Relaxed structures from a DFT study of the reaction PH2C(CH3)3(g) → PHC(CH3)3* + H* (dissociative adsorption) at neighbouring atoms of two dimers in one row (bare Si and bare Si) on clean Si(001)-2×1

They can include metastable forms and reference structures, such as a clean host or a free molecule. Learned potentials proposed many of the starting structures, and made any amorphous part.

A slab (C4H43PSi112), relaxed in r2SCAN+rVV10 with the first 64 atoms held:
160
Lattice="15.3748 0 0 0 15.3748 0 0 0 27.5" pbc="T T F"
H 1.922 0.789 6
H 5.766 0.789 6
H 9.609 0.789 6
H 13.453 0.789 6
H 1.922 3.055 6
H 5.766 3.055 6
H 9.609 3.055 6
H 13.453 3.055 6
H 1.922 4.633 6
H 5.766 4.633 6
H 9.609 4.633 6
H 13.453 4.633 6
H 1.922 6.899 6
H 5.766 6.899 6
H 9.609 6.899 6
H 13.453 6.899 6
H 1.922 8.476 6
H 5.766 8.476 6
H 9.609 8.476 6
H 13.453 8.476 6
H 1.922 10.742 6
H 5.766 10.742 6
H 9.609 10.742 6
H 13.453 10.742 6
H 1.922 12.32 6
H 5.766 12.32 6
H 9.609 12.32 6
H 13.453 12.32 6
H 1.922 14.586 6
H 5.766 14.586 6
H 9.609 14.586 6
H 13.453 14.586 6
Si 1.922 1.922 6.968
Si 5.766 1.922 6.968
Si 9.609 1.922 6.968
Si 13.453 1.922 6.968
Si 1.922 5.766 6.968
Si 5.766 5.766 6.968
Si 9.609 5.766 6.968
Si 13.453 5.766 6.968
Si 1.922 9.609 6.968
Si 5.766 9.609 6.968
Si 9.609 9.609 6.968
Si 13.453 9.609 6.968
Si 1.922 13.453 6.968
Si 5.766 13.453 6.968
Si 9.609 13.453 6.968
Si 13.453 13.453 6.968
Si 0 1.922 8.327
Si 3.844 1.922 8.327
Si 7.687 1.922 8.327
Si 11.531 1.922 8.327
Si 0 5.766 8.327
Si 3.844 5.766 8.327
Si 7.687 5.766 8.327
Si 11.531 5.766 8.327
Si 0 9.609 8.327
Si 3.844 9.609 8.327
Si 7.687 9.609 8.327
Si 11.531 9.609 8.327
Si 0 13.453 8.327
Si 3.844 13.453 8.327
Si 7.687 13.453 8.327
Si 11.531 13.453 8.327
Si 3.88 0 9.694
Si 7.65 0 9.693
Si 11.57 0 9.676
Si 15.329 0 9.675
Si 3.892 3.844 9.675
Si 7.65 3.844 9.676
Si 11.568 3.842 9.692
Si 15.337 3.842 9.69
Si 3.882 7.687 9.694
Si 7.652 7.687 9.694
Si 11.571 7.687 9.674
Si 15.326 7.687 9.671
Si 3.893 11.531 9.675
Si 7.65 11.531 9.676
Si 11.568 11.532 9.692
Si 15.337 11.533 9.69
Si 1.903 0 10.942
Si 9.621 0 10.947
Si 1.938 3.841 10.934
Si 9.598 3.847 10.947
Si 1.901 7.688 10.933
Si 9.624 7.687 10.945
Si 1.938 11.535 10.934
Si 9.598 11.527 10.947
Si 13.45 0 11.125
Si 5.771 3.847 11.129
Si 13.45 7.687 11.122
Si 5.772 11.528 11.129
Si 5.765 0 11.159
Si 13.453 3.843 11.154
Si 5.767 7.688 11.159
Si 13.453 11.532 11.154
Si 1.921 1.924 12.267
Si 9.607 1.923 12.271
Si 1.912 5.764 12.257
Si 9.603 5.763 12.269
Si 1.912 9.612 12.256
Si 9.603 9.611 12.269
Si 1.921 13.452 12.267
Si 9.606 13.451 12.271
Si 13.448 1.908 12.548
Si 13.443 5.777 12.543
Si 13.443 9.597 12.543
Si 13.447 13.466 12.549
Si 5.768 1.937 12.551
Si 5.777 5.755 12.556
Si 5.777 9.62 12.557
Si 5.768 13.438 12.55
Si 0.102 1.809 13.8
Si 11.421 1.813 13.804
Si 3.738 2.037 13.801
Si 7.791 2.037 13.809
Si 3.731 5.652 13.781
Si 7.821 5.677 13.793
Si 0.097 5.877 13.794
Si 11.42 5.889 13.798
Si 0.098 9.496 13.794
Si 11.421 9.486 13.797
Si 3.73 9.725 13.78
Si 7.821 9.696 13.793
Si 3.739 13.339 13.801
Si 7.791 13.337 13.809
Si 0.102 13.564 13.799
Si 11.42 13.563 13.805
Si 2.867 0 14.531
Si 8.663 0 14.536
Si 0.974 3.845 14.529
Si 10.554 3.856 14.522
Si 2.854 7.688 14.508
Si 0.974 11.529 14.53
Si 10.554 11.52 14.521
Si 8.541 7.686 14.811
Si 8.334 3.856 15.247
Si 8.334 11.518 15.247
Si 0.644 -0.001 15.255
Si 10.884 0.001 15.257
Si 3.2 3.852 15.256
Si 0.638 7.687 15.253
Si 10.928 7.688 15.286
Si 3.2 11.525 15.256
H 5.542 6.402 16.034
H 5.539 8.96 16.023
P 7.97 7.687 17.024
C 5.549 6.427 17.127
C 5.55 8.947 17.116
H 6.034 5.515 17.481
H 4.51 6.412 17.466
H 4.511 8.968 17.458
H 6.036 9.863 17.459
H 8.589 6.594 17.659
C 6.235 7.689 17.652
H 8.592 8.781 17.656
C 6.269 7.696 19.181
H 6.769 6.811 19.578
H 5.243 7.698 19.556
H 6.769 8.585 19.57

A slab (C4H43PSi112), relaxed in r2SCAN+rVV10 with the first 64 atoms held:
160
Lattice="15.3748 0 0 0 15.3748 0 0 0 27.5" pbc="T T F"
H 1.922 0.789 6
H 5.766 0.789 6
H 9.609 0.789 6
H 13.453 0.789 6
H 1.922 3.055 6
H 5.766 3.055 6
H 9.609 3.055 6
H 13.453 3.055 6
H 1.922 4.633 6
H 5.766 4.633 6
H 9.609 4.633 6
H 13.453 4.633 6
H 1.922 6.899 6
H 5.766 6.899 6
H 9.609 6.899 6
H 13.453 6.899 6
H 1.922 8.476 6
H 5.766 8.476 6
H 9.609 8.476 6
H 13.453 8.476 6
H 1.922 10.742 6
H 5.766 10.742 6
H 9.609 10.742 6
H 13.453 10.742 6
H 1.922 12.32 6
H 5.766 12.32 6
H 9.609 12.32 6
H 13.453 12.32 6
H 1.922 14.586 6
H 5.766 14.586 6
H 9.609 14.586 6
H 13.453 14.586 6
Si 1.922 1.922 6.968
Si 5.766 1.922 6.968
Si 9.609 1.922 6.968
Si 13.453 1.922 6.968
Si 1.922 5.766 6.968
Si 5.766 5.766 6.968
Si 9.609 5.766 6.968
Si 13.453 5.766 6.968
Si 1.922 9.609 6.968
Si 5.766 9.609 6.968
Si 9.609 9.609 6.968
Si 13.453 9.609 6.968
Si 1.922 13.453 6.968
Si 5.766 13.453 6.968
Si 9.609 13.453 6.968
Si 13.453 13.453 6.968
Si 0 1.922 8.327
Si 3.844 1.922 8.327
Si 7.687 1.922 8.327
Si 11.531 1.922 8.327
Si 0 5.766 8.327
Si 3.844 5.766 8.327
Si 7.687 5.766 8.327
Si 11.531 5.766 8.327
Si 0 9.609 8.327
Si 3.844 9.609 8.327
Si 7.687 9.609 8.327
Si 11.531 9.609 8.327
Si 0 13.453 8.327
Si 3.844 13.453 8.327
Si 7.687 13.453 8.327
Si 11.531 13.453 8.327
Si 3.877 -0.001 9.692
Si 7.65 0 9.691
Si 11.573 -0.001 9.673
Si 15.329 0 9.674
Si 3.889 3.844 9.674
Si 7.65 3.845 9.678
Si 11.564 3.844 9.696
Si 15.334 3.845 9.695
Si 3.879 7.687 9.693
Si 7.652 7.687 9.693
Si 11.575 7.686 9.672
Si 15.328 7.687 9.676
Si 3.89 11.531 9.673
Si 7.652 11.53 9.676
Si 11.573 11.534 9.69
Si 15.337 11.531 9.695
Si 1.903 0 10.942
Si 9.623 -0.001 10.937
Si 1.937 3.845 10.938
Si 1.903 7.687 10.941
Si 9.628 7.682 10.938
Si 1.941 11.53 10.939
Si 9.606 11.533 10.942
Si 9.597 3.853 10.956
Si 13.451 -0.001 11.125
Si 5.767 3.845 11.125
Si 13.45 7.688 11.127
Si 5.769 11.53 11.122
Si 13.447 3.849 11.163
Si 5.763 7.685 11.154
Si 13.452 11.528 11.161
Si 5.762 15.373 11.152
Si 9.627 9.61 12.246
Si 1.92 1.924 12.267
Si 9.612 1.918 12.261
Si 1.915 5.764 12.269
Si 9.601 5.772 12.283
Si 1.921 9.609 12.268
Si 1.922 13.451 12.269
Si 9.61 13.456 12.267
Si 5.761 1.933 12.542
Si 13.447 1.907 12.548
Si 5.773 9.621 12.542
Si 5.764 13.438 12.544
Si 5.767 5.751 12.551
Si 13.43 5.787 12.559
Si 13.437 9.593 12.556
Si 13.447 13.466 12.551
Si 7.833 9.693 13.733
Si 0.101 1.809 13.799
Si 11.42 1.808 13.799
Si 3.737 2.034 13.8
Si 7.79 2.017 13.785
Si 3.737 5.649 13.799
Si 7.801 5.683 13.789
Si 0.094 5.877 13.8
Si 11.406 5.912 13.829
Si 0.099 9.498 13.8
Si 11.409 9.474 13.815
Si 3.744 9.721 13.797
Si 3.741 13.336 13.802
Si 7.788 13.338 13.797
Si 0.103 13.561 13.801
Si 11.42 13.567 13.807
Si 0.972 3.843 14.532
Si 10.561 3.857 14.508
Si 2.864 7.686 14.524
Si 0.98 11.528 14.536
Si 10.55 11.521 14.51
Si 2.868 15.372 14.532
Si 8.665 15.366 14.535
Si 8.497 7.694 14.82
Si 8.343 3.837 15.199
Si 8.327 11.508 15.207
Si 0.645 -0.001 15.254
Si 10.886 0.003 15.264
Si 3.198 3.842 15.263
Si 0.644 7.687 15.252
Si 10.878 7.698 15.344
Si 3.208 11.526 15.265
H 6.104 8.748 16.421
H 6.247 5.395 16.58
P 7.328 8.128 16.751
H 4.931 6.459 17.118
C 5.839 5.938 17.434
H 7.975 9.171 17.441
H 8.569 5.595 17.659
C 6.862 6.897 18.046
H 5.551 5.196 18.184
C 8.127 6.157 18.484
H 8.879 6.84 18.885
H 5.36 8.232 18.907
C 6.243 7.667 19.215
H 7.864 5.443 19.269
H 6.956 8.355 19.672
H 5.93 6.95 19.978
